compound & case & functional & remark & Eckart transmission coefficient for the highest-energy transition state at 100 °C & Eckart transmission coefficient for the highest-energy transition state at 200 °C & Eckart transmission coefficient for the highest-energy transition state at 300 °C & Eckart transmission coefficient for the highest-energy transition state at 400 °C \\
\hline
the gas-phase addition MoOCl4 + SiH2Cl2 → Mo(SiH2ClO)Cl5 & - & ωB97M-V//ωB97X-D3(BJ) & - & 1 & 1 & 1 & 1 \\
gas-phase reaction MoOF4 + SiH(NH2)3 → MoH(OSi(NH2)3)F4 & second reactant: a molecular model of a hydride on nitride; surface modeled: silicon nitride & ωB97M-V//ωB97X-D3(BJ) & another of the model's groups binds in the highest saddle, which may lie too low & 1 & 1 & 1 & 1 \\
gas-phase silylation IrCp(CO)2 + SiH4 → Ir(SiH3)(CO)2 + CpH & - & ωB97M-V//ωB97X-D3(BJ) & - & 1 & 1 & 1 & 1 \\
vapor-phase abstraction reaction between CuI and CH3 that yields a free Cu atom and CH3I & - & ωB97M-V//ωB97X-D3(BJ) & - & 1 & 1 & 1 & 1 \\